Calculated properties

rev-vdW-DF2 gives the band of the Si-Cl stretch of Cl bonded to Si (one mode per cell) at the reacting site after the step SiH2Cl2(g) → SiH2Cl* + Cl* (at two bonded surface atoms (bare Ge and bare Ge)) on otherwise H-covered Si(110) (1.3 nm² cell) (remark: not checked against measurements; the product may have lower forms) an infrared intensity (per cell, field normal to the surface) of 26 km/mol.